First-principles data

Task: estimate the PBEsol on HSE06 geometries result for the C–vacancy pair (CGe–VGe) in diamond-cubic germanium (Fd3̄m) (at the measured lattice, charge -2, spin 1, about Cs symmetry, nucleus: Ge with 4 Ge at 2.46 to 2.52 Å, 4.87 Å from the atom with the most spin, mean of 2 alike) (remark: the isotropic part lacks core polarization).
Answer: ⁷³Ge Fermi contact hyperfine interaction -10.4 MHz and ⁷³Ge anisotropic hf coupling A_aniso (A∥ = A_iso + 2A_aniso) -1.31 MHz

Q: What does r2SCAN on HSE06 geometries give for a Zn dopant on a Si site (ZnSi) in zinc blende Si₀.₅Ge₀.₅ (an ordered alloy, charge 0, spin 1, about C3v symmetry, nucleus: Ge with 3 Si at 2.37 to 2.40 Å and 1 Zn at 2.46 Å, with the most spin, mean of 3 alike) (remark: probably depends on the cell's size; the isotropic part lacks core polarization)?
A: The ⁷³Ge Fermi contact hyperfine interaction is -9.85 MHz and the ⁷³Ge anisotropic hf coupling A_aniso (A∥ = A_iso + 2A_aniso) is -3.75 MHz.

Q: What does DD-PBE0 on HSE06 geometries give for the Ge–O complex (Ge_La–Oᵢ) in A-type lanthana (charge 0, spin 1/2, about C1 symmetry, nucleus: Ge with 4 O at 1.76 to 1.78 Å, part of the defect, 3.1 Å from the atom with the most spin) (remark: this charge is never the stable one; the isotropic part lacks core polarization)?
A: The ⁷³Ge Fermi contact hyperfine interaction is 8.93 MHz and the ⁷³Ge anisotropic hf coupling A_aniso (A∥ = A_iso + 2A_aniso) is 0.18 MHz.

Q: What does DD-PBE0 on HSE06 geometries give for the C–Ge complex (CO–GeZr) in monoclinic zirconium dioxide (P2₁/c) (charge +1, spin 1/2, on the O site with 4 Zr at a mean 2.21 Å, about C1 symmetry, nucleus: Ge with 3 O at 1.78 to 1.81 Å and 1 C at 1.90 Å, part of the defect, 1.9 Å from the atom with the most spin) (remark: this charge is never the stable one; the isotropic part lacks core polarization)?
A: The ⁷³Ge Fermi contact hyperfine interaction is 28.0 MHz and the ⁷³Ge anisotropic hf coupling A_aniso (A∥ = A_iso + 2A_aniso) is -1.36 MHz.

Q: What does PBEsol on HSE06 geometries give for a germanium–oxygen divacancy (VGe–VO) in α-quartz germania (P3₁21) (charge +1, spin 1/2, about C1 symmetry, nucleus: Ge with 4 O at 1.74 to 1.75 Å, 4.42 Å from the atom with the most spin) (remark: the isotropic part lacks core polarization)?
A: The ⁷³Ge Fermi contact hyperfine interaction is 1.39 MHz and the ⁷³Ge anisotropic hf coupling A_aniso (A∥ = A_iso + 2A_aniso) is 0.00 MHz.

Task: estimate the r2SCAN on HSE06 geometries result for the C–Ge complex (CAl–GeAl) in sapphire (aluminum oxide) (charge +1, spin 1/2, about C3 symmetry, nucleus: Ge with 6 O at 1.85 to 1.93 Å, part of the defect, 3.6 Å from the atom with the most spin) (remark: the isotropic part lacks core polarization).
Answer: ⁷³Ge Fermi contact hyperfine interaction -0.63 MHz and ⁷³Ge anisotropic hf coupling A_aniso (A∥ = A_iso + 2A_aniso) -0.05 MHz

Q: What does PBEsol on HSE06 geometries give for B on C's site next to Ge on Si's site in 4H-SiC (P63mc) (4H polytype, charge 0, spin 1/2, on the hexagonal site of Si and the quasi-cubic site of C, about C1 symmetry, nucleus: Ge with 3 C at 1.94 to 1.99 Å and 1 B at 2.01 Å, part of the defect, 2.01 Å from the atom with the most spin) (remark: the isotropic part lacks core polarization)?
A: The ⁷³Ge Fermi contact hyperfine interaction is -3.95 MHz and the ⁷³Ge anisotropic hf coupling A_aniso (A∥ = A_iso + 2A_aniso) is -5.02 MHz.

Q: What does PBEsol on HSE06 geometries give for the Ge–P complex (GeSi–PSi) in beta-silicon nitride (charge 0, spin 1/2, about C1 symmetry, nucleus: Ge with 4 N at 1.86 to 2.02 Å, part of the defect and with the most spin) (remark: this charge is never the stable one; the isotropic part lacks core polarization)?
A: The ⁷³Ge Fermi contact hyperfine interaction is -648 MHz and the ⁷³Ge anisotropic hf coupling A_aniso (A∥ = A_iso + 2A_aniso) is -9.38 MHz.